DFT results

Within DFT-r2SCAN, Mo2CrSi6 [C222] is found to have a field gradient Vzz (Mo) of -3.72 ×10²¹ V/m², a field gradient's asymmetry (Mo) of 0.53, a quadrupole coupling size (Mo) of 1.98 MHz, a highest NQR line (Mo) of 0.566 MHz, a field gradient Vzz (Cr) of 1.23 ×10²¹ V/m² and a field gradient's asymmetry (Cr) of 0.23.